1. gaseous Cr(CO)4(NCMe), name: (acetonitrile)tetracarbonylchromium: ωB97X-D3(BJ) Hirshfeld charge on the Cr atom 0.28 e, least positive Hirshfeld charge on one carbonyl ligand -0.15 e, most positive Hirshfeld charge on one carbonyl ligand -0.08 e, Hirshfeld charge on the acetonitrile ligand 0.19 e